Calculated properties

Crystal, Space group, Functional, Width of the photon-energy interval showing hyperbolic behaviour [eV], Chroma, Lightness index L*, Color coordinate a*, b* component in CIE L*a*b* color space, Smallest eigenvalue of the plasma frequency tensor [eV]
hexagonal Hf2S, "P6_3/mmc, No. 194", r2SCAN, 0.00, 6, 73, 3, 5, 2.45
monoclinic SSe2Zr2, "C2/m, No. 12", r2SCAN, 0.00, 9, 55, 9, 0.00, 2.97
orthorhombic Pt9Si, "Cmmm, No. 65", r2SCAN, 0.00, 5, 86, 0.00, 5, 4.23
hexagonal AlB4Mg6Sc, "P-6m2, No. 187", r2SCAN, 0.00, 3, 91, 0.00, 3, 3.11